Computed values

* Pb₃AgLa₅ [P6₃/mcm, #193]: DFT-PBEsol mean density of states in a window of roughly ±0.4 eV centred on E_F 1.029 states/eV per atom